DFT results

## Cr2NiRu [I4/mmm]
DFT-r2SCAN results
plasma energy: 4.42 eV
root-mean-square Fermi velocity: 2.97 ×10⁵ m/s
λ × ρ<sub>0</sub>: 8.12 ×10⁻¹⁶ Ω m²
minimum plasma energy ħω_p: 3.59 eV
ω<sub>p</sub>,max: 4.79 eV
ρ<sub>0λ</sub> along the best axis: 6.83 ×10⁻¹⁶ Ω m²

## hexagonal Y<sub>6</sub>AlSb<sub>2</sub> [P-62m]
r2SCAN+rVV10 results
electric field gradient V<sub>zz</sub> at Al: -2.59 ×10²¹ V/m²
EFG asymmetry parameter η at the Al site: 0.00
Al quadrupolar coupling constant C<sub>Q</sub> (absolute value): 9.18 MHz
highest zero-field quadrupole resonance frequency of the Al nuclei: 2.75 MHz
electric field gradient V<sub>zz</sub> at Sb: 1.94 ×10²¹ V/m²
EFG asymmetry parameter η at the Sb site: 0.00

## trigonal FrSc(SeO<sub>4</sub>)<sub>2</sub> [P-3]
r2SCAN shifted to the HSE06 gap results
RI at 589 nm (polarization ⊥ c): 1.67
refractive index n<sub>c</sub> at 589 nm: 1.68

## orthorhombic CsNb<sub>4</sub>Cl<sub>11</sub> [Pmma]
DFT-r2SCAN results
ΔH<sub>f</sub>: -1.68 eV/atom

## Fr2ThBr6 (francium thorium bromide) [Fm-3m]
r2SCAN+rVV10 results
electron effective mass m*: 41.00 m₀

## Ca2As2Te [I4/mmm]
r2SCAN+rVV10 results
real dielectric function ε<sub>1</sub>(633 nm): -3.2
imaginary part of the relative permittivity at 633 nm: 1.5

## monoclinic AlWO<sub>4</sub> [C2/m]
r2SCAN+U results
elastic tensor component C<sub>11</sub>: 387 GPa
elastic tensor component C<sub>12</sub>: 158 GPa
elastic tensor component C<sub>13</sub>: 227 GPa
elastic tensor component C<sub>22</sub>: 532 GPa
elastic tensor component C<sub>23</sub>: 154 GPa
elastic tensor component C<sub>33</sub>: 403 GPa

## tetragonal La<sub>4</sub>ZrP<sub>5</sub> [I4]
r2SCAN+rVV10 results
reflectance at a wavelength of 450 nm: 37 %
reflectance at a wavelength of 550 nm: 36 %
reflectance at a wavelength of 633 nm: 37 %
reflectance at a wavelength of 650 nm: 37 %

## orthorhombic Sr<sub>3</sub>Pd<sub>2</sub>Cu<sub>2</sub>Ge<sub>4</sub> [Immm]
DFT-r2SCAN results
elastic tensor component C<sub>11</sub>: 124 GPa
elastic tensor component C<sub>12</sub>: 36.2 GPa
elastic tensor component C<sub>13</sub>: 58.3 GPa
elastic tensor component C<sub>22</sub>: 99.8 GPa
elastic tensor component C<sub>23</sub>: 50.4 GPa
elastic tensor component C<sub>33</sub>: 130 GPa

## monoclinic La<sub>4</sub>SnSeS<sub>2</sub> [P2/m]
r2SCAN+rVV10 results
elastic tensor component C<sub>44</sub>: 58.7 GPa
elastic tensor component C<sub>55</sub>: 58.5 GPa
elastic tensor component C<sub>66</sub>: 42.4 GPa
elastic tensor component C<sub>15</sub>: -25.5 GPa
elastic tensor component C<sub>25</sub>: 23.2 GPa
elastic tensor component C<sub>35</sub>: 0.2 GPa

## orthorhombic Rh<sub>2</sub>Sb [Pnma]
DFT-r2SCAN results
mean Bader atomic volume of rhodium: 16.2 Å^3
mean Bader atomic volume of antimony: 15.9 Å^3

## rhombohedral SrSc<sub>2</sub>Pt<sub>9</sub> [R-3m]
DFT-r2SCAN results
mean Bader charge on strontium atoms: 1.43 e
mean Bader charge on scandium atoms: 1.75 e
mean Bader charge on platinum atoms: -0.55 e